Computed values

crystal  system  functional  remark  result
In-Ga-O in the amorphous phase (In:Ga at. ratio 1:1)  O atom (bonded to 2 In and 2 Ga; 3.97 Å from the defect) at interstitial H (charge -1; as H on metal; nearest metals Ga at 1.6 Å, Ga at 2.0 Å, Ga at 2.8 Å, In at 3.2 Å and In at 3.2 Å)  r2SCAN  such values missed their lab check; a learned potential made the glass; usually not the lowest form at this charge  ¹⁷O quadrupole coupling C_Q (eQV_zz/h) 3.74 MHz; quadrupolar asymmetry parameter ηQ 0.29
amorphous InGaZnO4 of low density (5.53 g/cm³)  O atom (bonded to 2 In and 1 Ga; 3.76 Å from the defect) at interstitial H (charge +1; as a hydroxyl; nearest metals Ga at 2.3 Å, Ga at 2.3 Å, Zn at 2.5 Å, In at 2.9 Å and In at 3.0 Å)  r2SCAN  such values missed their lab check; a learned potential made the glass; includes a lasting rearrangement of the glass  ¹⁷O quadrupole coupling C_Q (eQV_zz/h) 5.47 MHz; quadrupolar asymmetry parameter ηQ 0.22
amorphous multicomponent oxide with In, Ga and Zn cations in a mole ratio of 1:2:1  O atom (bonded to 3 Ga; 3.01 Å from the defect) at interstitial H (charge -1; as H on metal; nearest metals Zn at 1.7 Å, Ga at 1.9 Å, Ga at 2.5 Å, Ga at 2.8 Å and Zn at 3.1 Å)  HSE06 on r2SCAN geometries  such values missed their lab check; a learned potential made the glass; usually not the lowest form at this charge; includes a lasting rearrangement of the glass  ¹⁷O quadrupole coupling C_Q (eQV_zz/h) 5.99 MHz
amorphous multicomponent oxide with In, Ga and Zn cations in a mole ratio of 2:1:1  O atom (bonded to 1 In, 1 Ga and 1 Zn; 3.68 Å from the defect) at an O vacancy holding two H (charge +2; as one H on metal and a hydroxyl; the missing O was bonded to 1 In, 1 Ga and 2 Zn; nearest metals In at 1.8 Å, Zn at 2.0 Å, Zn at 2.2 Å, Ga at 2.4 Å and Zn at 3.6 Å)  r2SCAN  such values missed their lab check; a learned potential made the glass  ¹⁷O quadrupole coupling C_Q (eQV_zz/h) -4.12 MHz; quadrupolar asymmetry parameter ηQ 0.77
amorphous multicomponent oxide with In, Ga and Zn cations in a mole ratio of 1:1:2  O atom (bonded to 1 In, 1 Ga and 2 Zn; 3.11 Å from the defect) at interstitial H (charge -1; as H on metal; nearest metals Ga at 1.6 Å, Ga at 2.4 Å, In at 2.4 Å, Zn at 2.5 Å and Zn at 3.2 Å)  HSE06 on r2SCAN geometries  such values missed their lab check; a learned potential made the glass; usually not the lowest form at this charge  ¹⁷O quadrupole coupling C_Q (eQV_zz/h) 3.81 MHz
amorphous multicomponent oxide with In, Ga and Zn cations in a mole ratio of 1:3:2  O atom (bonded to 3 Ga; 3.54 Å from the defect) at interstitial H (charge -1; as H on metal; nearest metals Ga at 1.6 Å, Zn at 1.8 Å, Ga at 3.0 Å, Ga at 3.3 Å and Zn at 3.4 Å)  r2SCAN  such values missed their lab check; a learned potential made the glass; usually not the lowest form at this charge  ¹⁷O quadrupole coupling C_Q (eQV_zz/h) 5.08 MHz; quadrupolar asymmetry parameter ηQ 0.58
amorphous multicomponent oxide with In, Ga and Zn cations in a mole ratio of 2:2:1  O atom (bonded to 3 In and 1 Zn; 2.71 Å from the defect) at interstitial H (charge -1; as H on metal; nearest metals Zn at 1.9 Å, In at 1.9 Å, In at 2.1 Å, In at 3.2 Å and In at 3.3 Å)  r2SCAN  such values missed their lab check; a learned potential made the glass; usually not the lowest form at this charge  ¹⁷O quadrupole coupling C_Q (eQV_zz/h) 1.87 MHz; quadrupolar asymmetry parameter ηQ 0.73
amorphous multicomponent oxide with In, Ga and Zn cations in a mole ratio of 3:1:2  O atom (bonded to 3 In and 1 Ga; 3.93 Å from the defect) at an O vacancy (charge +2; the missing O was bonded to 2 In and 1 Ga; nearest metals In at 2.2 Å, In at 2.5 Å, Ga at 3.0 Å, Ga at 3.1 Å and In at 3.3 Å)  HSE06 on r2SCAN geometries  such values missed their lab check; a learned potential made the glass; includes a lasting rearrangement of the glass  ¹⁷O quadrupole coupling C_Q (eQV_zz/h) 3.37 MHz
amorphous multicomponent oxide with In, Ga and Zn cations in a mole ratio of 1:3:6  O atom (bonded to 1 In, 2 Ga and 1 Zn; 3.19 Å from the defect) at interstitial H (charge +1; as a hydroxyl; nearest metals Zn at 2.5 Å, Zn at 2.7 Å, In at 2.7 Å, Zn at 2.7 Å and Ga at 2.8 Å)  r2SCAN  such values missed their lab check; a learned potential made the glass; includes a lasting rearrangement of the glass  ¹⁷O quadrupole coupling C_Q (eQV_zz/h) 2.57 MHz; quadrupolar asymmetry parameter ηQ 0.64
In-Zn-O in the amorphous phase (In:Zn at. ratio 1:3)  O atom (bonded to 2 In and 2 Zn; 3.50 Å from the defect) at an O vacancy (charge +2; the missing O was bonded to 1 In and 3 Zn; nearest metals Zn at 2.1 Å, In at 2.2 Å, Zn at 2.3 Å, Zn at 2.4 Å and In at 3.4 Å)  LAK on r2SCAN geometries  such values missed their lab check; a learned potential made the glass; includes a lasting rearrangement of the glass  ¹⁷O quadrupole coupling C_Q (eQV_zz/h) -2.25 MHz
Ga-Zn-O in the amorphous phase (Ga:Zn at. ratio 1:5)  O atom (bonded to 1 Ga and 3 Zn at 1.94 to 2.00 Å), melt-quench model no. 2, without defects  r2SCAN with semicore states  such values missed their lab check; a learned potential made the glass  ¹⁷O quadrupole coupling C_Q (eQV_zz/h) -2.78 MHz
amorphous In-Ga-Zn oxide (In:Ga:Zn = 1:1:4)  O atom (bonded to 1 In and 3 Zn; 2.95 Å from the defect) at an O vacancy (charge 0; the missing O was bonded to 4 Zn; nearest metals Zn at 1.7 Å, Zn at 1.9 Å, Zn at 1.9 Å, Zn at 3.0 Å and In at 3.4 Å)  HSE06 on r2SCAN geometries  such values missed their lab check; a learned potential made the glass  ¹⁷O quadrupole coupling C_Q (eQV_zz/h) 1.63 MHz
amorphous Ga₂O₃ (a-Ga₂O₃)  O atom (bonded to 3 Ga; 2.81 Å from the defect) (the higher in coupling of 2 such) at interstitial H (charge -1; as H on metal; nearest metals Ga at 1.6 Å, Ga at 2.2 Å, Ga at 2.5 Å, Ga at 2.6 Å and Ga at 3.2 Å)  r2SCAN  such values missed their lab check; a learned potential made the glass; usually not the lowest form at this charge; includes a lasting rearrangement of the glass  ¹⁷O quadrupole coupling C_Q (eQV_zz/h) 6.07 MHz; quadrupolar asymmetry parameter ηQ 0.52
In-Ga-O in the amorphous phase (In:Ga at. ratio 1:5)  O atom (bonded to 3 Ga at 1.85 to 1.96 Å) (the higher in coupling of 2 such), melt-quench model no. 1, without defects  LAK on r2SCAN geometries  such values missed their lab check; a learned potential made the glass  ¹⁷O quadrupole coupling C_Q (eQV_zz/h) 4.53 MHz
amorphous multicomponent oxide with In, Ga and Zn cations in a mole ratio of 5:1:6  O atom (bonded to 1 In and 2 Zn; 2.81 Å from the defect) at an O vacancy holding two H (charge +2; as one H on metal and a hydroxyl; the missing O was bonded to 3 In; nearest metals In at 2.0 Å, In at 2.3 Å, In at 2.6 Å, In at 2.9 Å and In at 3.3 Å)  HSE06 on r2SCAN geometries  such values missed their lab check; a learned potential made the glass; the sign means little, as η is near 1  ¹⁷O quadrupole coupling C_Q (eQV_zz/h) -3.31 MHz
amorphous multicomponent oxide with In, Ga and Zn cations in a mole ratio of 2:1:3  O atom (bonded to 2 In and 1 Zn at 1.94 to 2.13 Å), melt-quench model no. 1, without defects  r2SCAN  such values missed their lab check; a learned potential made the glass  ¹⁷O quadrupole coupling C_Q (eQV_zz/h) 4.67 MHz; quadrupolar asymmetry parameter ηQ 0.58
amorphous multicomponent oxide with In, Ga and Zn cations in a mole ratio of 4:2:3  O atom (bonded to 2 In and 2 Zn at 1.95 to 2.51 Å), melt-quench model no. 1, without defects  HSE06 on r2SCAN geometries  such values missed their lab check; a learned potential made the glass  ¹⁷O quadrupole coupling C_Q (eQV_zz/h) -3.39 MHz
amorphous In-Ga-Zn oxide (In:Ga:Zn = 3:1:1)  O atom (bonded to 2 In and 2 Zn; 2.54 Å from the defect) at an O vacancy (charge 0; the missing O was bonded to 2 In and 1 Zn; nearest metals In at 1.3 Å, In at 2.2 Å, Zn at 2.8 Å, Ga at 3.2 Å and In at 3.5 Å)  HSE06 on r2SCAN geometries  such values missed their lab check; a learned potential made the glass; includes a lasting rearrangement of the glass; the sign means little, as η is near 1  ¹⁷O quadrupole coupling C_Q (eQV_zz/h) 3.76 MHz